Simulation summary

formula & symmetry & method & density [g/cm³] & energy above competing phases [meV/atom] & cohesive energy [eV/atom] & states at Fermi level [per eV per atom] \\
\hline
YCoAl4 & Cmcm & r²SCAN & 4.16 & 29 & 4.36 & 0.33 \\
Mn2PtAl & I4/mmm & r²SCAN & 9.60 & 12 & 4.55 & 0.55 \\